## a-SiO2 slab with 4.1 surface OH per nm², reaction [C11H19O2]* + Mo(CO)6 → [C11H19O2]Mo(CO)5* + CO at a full inhibitor layer of 2,2,6,6-tetramethyl-3,5-heptanedione (enol) (bound by Hthd + OH* → C11H19O2* + H2O; 1.4 per nm²), less one molecule per cell,, 1.45 nm² cell
rev-vdW-DF2//r²SCAN+rVV10 results
remark: not checked against measurements; one patch of a glass that a learned potential made; other bonds change too; the slab has a lower form
ΔE_r for forming the adsorbed products from the non-interacting reactants: 1.17 eV
ΔE_r for non-interacting reactants going to non-interacting products: 1.40 eV

## O–Si bond scission of SiO* to O* + Si* over Mo(110)
r²SCAN+rVV10//rev-vdW-DF2 results
remark: not checked against measurements
ΔE_rxn (species adsorbed separately): -1.07 eV

## bond scission in CH2* yielding CH* + H* on hexagonal MoSi2(10-11) terminated by Si atoms
optB88-vdW//rev-vdW-DF2 results
remark: not checked against measurements
ΔE_rxn (species adsorbed separately): 0.18 eV

## reaction AlCpI2* → AlI2* + (Cp)* on Al/Rh-terminated RhAl(110)
rev-vdW-DF2 results
remark: this method puts whole depositions too far uphill; a pose with a barely broken bond is lower
ΔE_rxn (species adsorbed separately): 0.11 eV